DFT results

crystal & symmetry & case & theory & remark & result \\
\hline
CoPd2 & Immm & (001) surface, 16.2 Å film & BLYP & doubtful: it includes the strain energy of another functional's geometry & surface energy γ 1.10 J m-2 \\
Fe$_{2}$LaSi & R3m & neutral $\mathrm{Si_{Fe}}$ defect (site 1 of 2), 32-atom supercell & r2SCAN meta-GGA & - & avg. 1NN radial relaxation around the defect (+ outward, − inward) 0.002 angstrom; max. displacement of host atoms 0.058 angstrom \\
AlIn$_{3}$P$_{2}$Sb$_{2}$ & Fmm2 & - & optB88-vdW & - & calculated gap between the highest occupied and lowest unoccupied levels 0.088 eV \\
BiGa$_{2}$In$_{6}$ & C2/m & (010) surface, slab thickness = 9.4 Å & r2SCAN meta-GGA & - & WF 4.06 eV \\
Fe$_{9}$Ta$_{2}$Sc & C2/m & $\mathrm{Pb_{Ta}}$ defect, 1 out of 6 & HSE06 hybrid DFT & doubtful & ΔE$_{sub}$ 0.47 eV \\
GaIn$_{3}$O$_{6}$ & R$\bar{3}$ & $\mathrm{Ge_{Ga}}$ defect (site 2 of 2), 1 out of 4 & r2SCAN+D3(BJ)-ATM & doubtful & ΔE$_{sub}$ 1.46 eV \\
YPd5Si & P4/mmm & neutral Pd vacancy (11-fold site), 28-atom cell, from the pure elements & r2SCAN-L & doubtful: it includes the strain energy of another functional's geometry & defect formation energy 1.73 eV \\
Ge$_{5}$Si & P31m & $\mathrm{In_{Si}}$ defect, 1 out of 6 & rev-vdW-DF2 & - & calculated gap between the highest occupied and lowest unoccupied levels 0.000 eV \\
SrMgCu2 & P63/mmc & neutral C interstitial, 32-atom cell, from the pure elements & DFT-LDA & doubtful: it includes the strain energy of another functional's geometry & defect formation energy 1.78 eV \\
Cu$_{5}$LaBa$_{2}$S$_{6}$ & C2/m & $\mathrm{N_{S}}$ defect (3-fold site), 1 out of 12 & r2SCAN meta-GGA & - & a 13.83 angstrom; b 4.102 angstrom; cell parameter along the c axis 10.15 angstrom; average distance from the impurity site to the 3 nearest atoms 1.977 angstrom; change in cell volume per atom -1.543 % \\
TlSm & Pm$\bar{3}$m & - & HSE06 hybrid DFT & - & near-Fermi-level density of states (DOS, window half-width ≈ 0.2 eV) 2.833 states/eV per atom; near-E$_{F}$ spin polarization 83.37 %; maximum local spin moment 5.744 Bohr magnetons \\
Ga$_{3}$AuRh & C2/m & - & r2SCAN+D3(BJ) & - & near-Fermi-level density of states (DOS, window half-width ≈ 0.2 eV) 0.330 states/eV per atom \\
RhPtAl2 & Cmmm & neutral Rh-on-Al antisite, 32-atom cell & DFT (PBEsol) & - & near-Fermi-level density of states (DOS, window half-width ≈ 0.4 eV) 0.319 states/eV per atom \\
Rh$_{2}$Ir$_{3}$ & I4/mmm & (110) surface, slab thickness = 7.6 Å & HSE06 hybrid DFT & - & calculated E$_{g}$ 0.00 eV \\
Ti2VMoC4 & R3m & W substituting for V, 1 in 4 & r2SCAN meta-GGA & - & a 3.037 angstrom; cell parameter along the c axis 29.94 angstrom; average distance from the impurity site to the 6 nearest atoms 2.139 angstrom; change in cell volume per atom 1.113 % \\
strontium orthosilicate (Sr$_{2}$SiO$_{4}$) & P2$_{1}$/m & (100) surface, slab thickness = 10.4 Å & r2SCAN meta-GGA & - & ionization energy 5.72 eV \\
cubic calcium hexafluorozirconate & - & (001) surface, slab thickness = 12.8 Å & r2SCAN+D3(BJ)+SOC & - & surface energy γ 0.39 J m-2 \\
Ni$_{2}$PdCo$_{3}$ & P4/mmm & (101) surface, slab thickness = 7.3 Å & HISS & - & calculated E$_{g}$ 0.00 eV \\
Zn$_{2}$Li$_{2}$Rb$_{2}$TeS$_{3}$ & C2 & - & DFT (PBEsol) & doubtful: it relaxed to a cell whose proportions differ from the given one's by over 8% & m$_{h}$* (harmonic average over directions) 0.674 mₑ; E$_{mix}$ (ref. RbLiZnTe$_{2}$ and RbLiZnS$_{2}$, both I$\bar{4}$m2) 22.66 meV per atom \\
ZnTiNb2O8 & P2 & neutral Nb vacancy (4-fold site), 24-atom cell, from the pure elements & r2SCAN meta-GGA & - & defect formation energy 16.86 eV \\
Ti3Nb2Al2 & R-3m & (0001) surface, 13.3 Å film & HSE06 hybrid DFT & - & calculated E$_{g}$ 0.00 eV \\
Mg2Hg4MnZnTe8 & I-42m & - & r2SCAN+rVV10 & - & total magnetic moment per atom 0.31 μB per atom \\
Sr$_{8}$Sb$_{5}$S & I$\bar{4}$ & neutral $\mathrm{Sr_{i}}$ defect, 28 atoms per supercell, pure elements as reference & PET-MAD-S 1.6 (machine-learned potential) & - & defect formation energy 0.02 eV \\
AuAsS$_{4}$ & P$\bar{1}$ & neutral $\mathrm{Au_{S}}$ defect (site 3 of 4), 36-atom supercell & r2SCAN+D3(BJ) & - & calculated largest energy gap near the Fermi level 0.646 eV; calculated gap between the highest occupied and lowest unoccupied levels 0.309 eV \\